DFT results

- La2Cd3Ga2 [C2/m]: r2SCAN+SOC density of states within about 0.4 eV of the Fermi energy 0.571 states/eV per atom
- Ge3Si3C4 [Imm2], gallium incorporated on the germanium sublattice (site 1 of 3), 1 in 15: GGA-PBEsol (remark: doubtful: it relaxed to a cell whose proportions differ from the given one's by over 8%) density of states within about 0.4 eV of the Fermi energy 0.127 states/eV per atom
- Mg8Ag2In [Imm2], tin incorporated on the indium sublattice, 1 in 4: mTASK density of states within about 0.4 eV of the Fermi energy 0.256 states/eV per atom
- Al4Zr2C5 [R-3m], molybdenum incorporated on the zirconium sublattice, 1 in 6: GGA-PBEsol density of states within about 0.4 eV of the Fermi energy 0.205 states/eV per atom
- Mn2Fe4PdNi5 [P2/m], neutral nickel-site vacancy (next to 6 Fe, 2 Mn, 3 Ni and 1 Pd), 24-atom cell: HSEsol density of states within about 0.4 eV of the Fermi energy 0.382 states/eV per atom, spin polarization near EF -41.51 %, total spin moment per cell 46.65 Bohr magnetons, maximum site-projected spin moment 3.887 Bohr magnetons
- ScCuGe [P-62m], indium incorporated on the germanium sublattice (next to 6 Cu and 3 Sc), 16.7% In: WC density of states within about 0.4 eV of the Fermi energy 0.338 states/eV per atom
- Sc5Au4In [P4/mmm]: r2SCAN+SOC density of states within about 0.4 eV of the Fermi energy 0.724 states/eV per atom
- Zr3W3N4 [C2], neutral antisite zirconium on the tungsten sublattice (site 2 of 2), 30-atom cell: v2-sregTM density of states within about 0.4 eV of the Fermi energy 0.396 states/eV per atom
- Rh2CuSi [Fm-3m], nickel incorporated on the copper sublattice, 1 in 8: r2SCAN+rVV10 density of states within about 0.4 eV of the Fermi energy 0.444 states/eV per atom, spin polarization near EF -18.23 %, total spin moment per cell 1.843 Bohr magnetons, maximum site-projected spin moment 0.939 Bohr magnetons
- SrCaInN [Cmcm], magnesium incorporated on the calcium sublattice, 1 in 8: r2SCAN+SOC density of states within about 0.4 eV of the Fermi energy 0.270 states/eV per atom
- NbSe2 [P6_3/mmc]: HSE03 density of states within about 0.4 eV of the Fermi energy 0.545 states/eV per atom
- L12 TaRh3 [Pm-3m], Sn substituting for Ta, 1 in 8: HSE density of states within about 0.4 eV of the Fermi energy 0.384 states/eV per atom
- Zr10AlSnSb4 [C2], neutral zirconium-site vacancy (6-fold site), 32-atom cell: r²SCAN density of states within about 0.4 eV of the Fermi energy 0.687 states/eV per atom
- MgLaZn [P31m], gallium incorporated on the zinc sublattice (next to 6 La and 3 Mg), 1 in 9: GGA-PBEsol density of states within about 0.4 eV of the Fermi energy 0.825 states/eV per atom
- BaCuTe2 [P4/nmm]: r2SCAN+SOC density of states within about 0.4 eV of the Fermi energy 0.281 states/eV per atom
- Au2Cu2Sn [I4mm], neutral Sn-on-Au antisite (10-fold site), 25-atom cell: r²SCAN density of states within about 0.4 eV of the Fermi energy 0.278 states/eV per atom
- Zr4Sn2CN [P-3m1], neutral antisite tin on the zirconium sublattice (next to 3 C), 32-atom cell: r²SCAN density of states within about 0.4 eV of the Fermi energy 0.405 states/eV per atom
- La4AgAu3Si4 [Imm2]: r2SCAN+D3(BJ)+SOC density of states within about 0.4 eV of the Fermi energy 0.460 states/eV per atom
- LaZr4Se8 [R-3m], tungsten incorporated on the zirconium sublattice (site 2 of 2), 1 in 16: HSE density of states within about 0.4 eV of the Fermi energy 0.287 states/eV per atom
- Ti2Ru3Ni2Al3 [P4mm], neutral titanium-site vacancy (next to 1 Al, 8 Ru and 5 Ti), 40-atom cell: optB88-vdW density of states within about 0.4 eV of the Fermi energy 0.466 states/eV per atom
- SrZn2GeSi [I4mm], neutral strontium-site vacancy, 25-atom cell: GGA-PBEsol density of states within about 0.4 eV of the Fermi energy 0.224 states/eV per atom
- V6RhSi [Pm-3]: r²SCAN density of states within about 0.4 eV of the Fermi energy 1.061 states/eV per atom
- BaZnAl3 [I4mm], tin incorporated on the aluminum sublattice (5-fold site), 1 in 15: mTASK density of states within about 0.4 eV of the Fermi energy 0.261 states/eV per atom
- LaMn2BSi2 [P4/mmm], Ga substituting for Si, 1 in 8: HISS density of states within about 0.4 eV of the Fermi energy 0.155 states/eV per atom, spin polarization near EF 29.65 %, total spin moment per cell 8.458 Bohr magnetons, maximum site-projected spin moment 1.518 Bohr magnetons